Computed values

Within DFT (PBEsol), ZrHfCN [P4/mmm] is found to have a c<sub>13</sub> of 109.1 GPa, a c<sub>33</sub> of 566.4 GPa, a c<sub>44</sub> of 175.0 GPa, a Voigt-Reuss-Hill Poisson ratio ν<sub>VRH</sub> of 0.203, an isotropic aggregate V<sub>P</sub> of 7.168 km/s and an aggregate shear-wave velocity V<sub>S</sub> of 4.376 km/s.